Computed values

At the transition-state theory on optB88-vdW//r²SCAN+rVV10 level, the reaction O-[C3H9Si]* + Al(iBu)3 → O-Al(iBu)2* + [C3H9Si]iBu (Al(iBu)3 = triisobutylaluminium) at a full inhibitor layer of (dimethylamino)trimethylsilane (bound by SiMe3(NMe2) + H* → SiC3H9* + C2H7N; 0.7 per nm²) on SiOCH, modeled as methylated amorphous SiO2 with 2.8 Si-CH3 and 1.4 OH per nm² (1.45 nm² slab cell, gas phase at 10 Pa) (remark: not checked against measurements; one patch of a glass that a learned potential made; the slab may have a lower form; with estimated vibrations) shows a log10 of the rate constant of the reaction from the adsorbed state in s⁻¹ (250 °C) of -7.2. According to optB88-vdW//r²SCAN+rVV10, the reaction Rh(acac)3 → C15H20O6Rh* + H* (by C-H scission; Rh(acac)3 = tris(acetylacetonato)rhodium) on clean Cu(111) (in-plane cell area 1.48 nm²) (remark: r2SCAN+rVV10 missed its lab check on barriers; a lower, reacted state exists) has an activation barrier (from the adsorbed state) of 1.02 eV. At the transition-state theory on HSE06-D3(BJ)//r²SCAN+rVV10 level, H2 adsorbed on product state of O-H* + CoCp2 → O-Co(C5H5)* + CpH on a-HfO2 at 6.7 OH nm⁻² (1.19 nm² slab cell, gas phase at 10 Pa) (remark: not checked against measurements; one patch of a glass that a learned potential made; the precursor's own reaction is doubtful; the reference surface relaxed to a lower form) shows a log10 of the equilibrium fractional coverage by the intact molecule, ignoring reactions (250 °C) of -7.3. According to rev-vdW-DF2//r²SCAN+rVV10, MoO2Cl2 adsorbed on a full inhibitor layer of acetic acid (bound by AcOH → C2H3O2* + ½ H2; 7.2 per nm²) on clean Pt(111) (in-plane cell area 1.67 nm²) (remark: not checked against measurements) has a molecular adsorption energy (negative if bound) of -0.51 eV.